interstitial F in a stack of monoclinic HfO2(010) between TiN(001) electrodes, 9.2 Å from the electrode's outer plane at interface 1, in the monoclinic HfO2, 9.4×10¹³ per cm² / LAK (remark: one site in one model; the defect moves or rebonds away from this site) / defect charge state with E$_{F}$ aligned to the electrode Fermi level: -1 e / Bader electrons gained by the electrode from the defect: -0.47 / charge state of the F atom by Bader charge partitioning: -0.81 e
La on Zr's site in a stack of monoclinic ZrO2(010) between TiN(001) electrodes, 10.7 Å from the electrode's outer plane at interface 2, in the monoclinic ZrO2, at a site bonded to 7 O, 9.2×10¹³ per cm² / LAK (remark: one site in one model) / defect charge state with E$_{F}$ aligned to the electrode Fermi level: -1 e / Bader electrons gained by the electrode from the defect: -0.38 / charge state of the La atom by Bader charge partitioning: 2.17 e
an O vacancy in a stack of amorphous HfO2 between W(110) electrodes with 6.2 more O per nm², 9.6 Å from the electrode's outer plane at interface 1, in the amorphous HfO2, at a site bonded to 3 Hf, 8.8×10¹³ per cm² / LAK (remark: one site in one model; only metastable here) / defect charge state with E$_{F}$ aligned to the electrode Fermi level: 0.00 e
substitutional N at the O site in an amorphous Al$_{2}$O$_{3}$ stack between Mo(110) electrodes with 6.2 extra O/nm², in amorphous Al$_{2}$O$_{3}$, 5.2 Å from the outermost electrode layer at interface 1, site with 3 Al nearest neighbours, areal density 8.9×10¹³ cm⁻² / LAK (remark: one site in one model) / defect charge state with E$_{F}$ aligned to the electrode Fermi level: -1 e / Bader electrons gained by the electrode from the defect: -0.48 / charge state of the N atom by Bader charge partitioning: -2.44 e